First-principles data

## Na2RuF6 in P-31m
r²SCAN results
elastic shear modulus: 23 GPa
tensile modulus: 60 GPa

## Ti$_3$Sn in No. 221
r²SCAN results
heat of formation: -0.30 eV/atom

## MgAl$_2$H$_8$ in No. 1, no spin
vdW-DF-cx results
cell volume per atom: 10.1 Å³ per atom

## Rb2HgPdF6 in I4/m
r²SCAN results
theoretical density: 5.72 g cm⁻³
energy above the convex hull of competing phases: 16 meV/atom
energy of cohesion: 3.28 eV/atom

## W$_2$CoOs$_4$Ir in No. 38
r²SCAN results
heat of formation: -0.10 eV/atom

## Na2MoO3(SeO3) in P63
r2SCAN+U results
heat of formation: -1.72 eV/atom

## BaIr$_2$As$_2$ in No. 139
r²SCAN results
theoretical density: 10.37 g cm⁻³
energy of cohesion: 5.16 eV/atom
DOS(E$_F$): 0.537 per eV per atom

## NpOs$_2$Al in No. 225
r²SCAN results
incompressibility: 212 GPa